With r2SCAN, we obtain for KZn(HSO₄)(SO₄)·2H₂O (space group #1) a magnitude of the Zn quadrupole coupling constant of 3.01 MHz and a frequency of the uppermost Zn NQR line of 0.800 MHz. Calculations on Y6IrTe5 (space group C2/m) with r²SCAN+rVV10 yield a total spin magnetic moment with spin-orbit coupling of 0.27 μB per formula unit.